Calculations on the initial uptake of HfCl4 after the inhibitor thiophene (100 Pa; a layer with a one-molecule gap in each cell wherever it stays) on uncovered W(110) vs. NH₂/NH-terminated amorphous Si₃N₄ (4.3 and 4.3 per nm² respectively) (precursor partial pressure 10 Pa) with transition-state theory on rev-vdW-DF2//r2SCAN+rVV10 (no better than guessing on published processes) (remark: this method missed its lab check on sticking probabilities; first steps on ideal surfaces, not a film's selectivity; one patch of a glass that a learned potential made; the slab has a lower form; this approach missed its lab check on selectivity; uptake on Si3N4 may be too high; uptake on W(110) may be too high) yield a log10 of the uptake rate ratio of W(110) to Si₃N₄ at 150 °C of 0.0 and a log10 of the uptake rate ratio of W(110) to Si₃N₄ at 250 °C of 0.0.